Simulation summary

* BiOI monolayer contacted by Tl(0001): r²SCAN+rVV10 unrelaxed work of separation 0.359 J/m², spacing 3.361 Å, work function of the contact 3.591 eV, change of vacuum level on adding the sheet 0.605 eV
* P42/nmc HfO2(100) on Pnma MoO3(100): r²SCAN+rVV10 with HSE06 band edges valence offset (film less substrate) 1.78 eV, conduction offset (film less substrate) 4.88 eV
* B1 MgO(100) grown on hexagonal WN(10-10): r²SCAN+rVV10 (remark: this method missed its lab check) static permittivity of the film along the normal 9.79
* Cd0.25Mg0.75Se0.75Te0.25/Zn0.375Cd0.625Se0.625Te0.375 heterostructure, pseudomorphic on GaSb(110): HSE06 + spin-orbit coupling electron barrier from the first layer into the second -0.497 eV, hole barrier from the first layer into the second -0.563 eV, calculated first layer's gap 2.399 eV, calculated second layer's gap 1.339 eV
* Sc3Si5(11-20)/Si(001), Cl interstitial at the interface, 1.12×10¹⁴ cm⁻²: r2SCAN (remark: another sort of site lies lower; a lone dopant may differ; an idealized interface; this method failed its lab check) electron barrier 0.12 eV, hole barrier 0.65 eV
* monoclinic TaSb2(001) on 6H SiC(0001)B: r²SCAN+rVV10 with HSE06 band edges (remark: this method failed a lab check: a barrier's change between two metals on one substrate) electron barrier 1.28 eV, hole barrier 1.63 eV
* cubic SrTiO3(100) grown on trigonal La2O2S(01-11): r²SCAN+rVV10 work of separation 1.54 J/m², shortest distance across 1.96 Å, interface dipole 0.79 eV
* I-42d CdSnP2(100) on P-4m2 InGaAs2(001) [zincblende (100)], fit 3: r²SCAN+rVV10 with dielectric-dependent hybrid r²SCAN band edges (remark: not checked against measurements) valence offset (film less substrate) -0.39 eV, conduction offset (film less substrate) 0.31 eV
* Al2O3 with a largely disordered BeTl metal gate: r²SCAN with HSE06 band edges (remark: a learned potential made the glass; doubtful) hole barrier 4.481 eV
* monolayer GaSe on CoSi2(111): r²SCAN+rVV10 unrelaxed work of separation 0.348 J/m², spacing 3.108 Å, work function of the contact 5.236 eV, change of vacuum level on adding the sheet -0.159 eV
* rosiaite-type PbSb2O6(11-20) grown on rhombohedral MnTiO3(0001): r²SCAN+rVV10 work of separation 1.50 J/m², shortest distance across 1.87 Å, interface dipole 0.99 eV
* hexagonal LaSeF(10-10) grown on rhombohedral KNdS2(10-14): r²SCAN+rVV10 work of separation 0.69 J/m², shortest distance across 2.29 Å, interface dipole 0.36 eV
* Mg2Y2O5–InGaAs2 interface: dielectric-dependent PBE0 (remark: a learned potential made the glass; this method failed its lab check) calculated insulator gap 5.670 eV
* MgZrO3–GaN interface: r2SCAN (remark: a learned potential made the glass) insulator density 4.395 g/cm³, insulator's optical permittivity 3.787
* WTeS/arsenene heterobilayer: HSE06 with r²SCAN's spin-orbit shift calculated lower sheet's gap 2.117 eV, calculated upper sheet's gap 1.649 eV
* ZrO2 with a crystalline W3MoN4 metal gate, with 4.5 O/nm² at the interface: r2SCAN (remark: a learned potential made the glass) work function of the parted electrode 5.930 eV